Simulation summary

α-cristobalite SiO2(101) with 4.9 Si-CH3 per nm², etch step (*O)3Si(CH3) + HF(g) + NH3(g) → (*O)3SiF + CH4(g) + NH3(g) (HF replacing CH3, with NH3 as the proton's relay), 1.63 nm² cell / HSE06-D3(BJ)//r2SCAN+rVV10 / calculated energy gap E$_g$ of the thin slab with its surface states prior to the reaction 7.36 eV / slab HOMO energy vs. vacuum before the reaction step -8.14 eV / lowest unoccupied orbital energy of the initial slab on the absolute vacuum scale -0.78 eV / calculated E$_g$ of the thin slab at the TS, surface states included 5.41 eV / calculated electronic band gap of the thin slab model at the end of the step, including surface states, with any evolved gas removed 7.51 eV / highest occupied energy level of the slab relative to vacuum after the reaction step and removal of any gaseous product -8.33 eV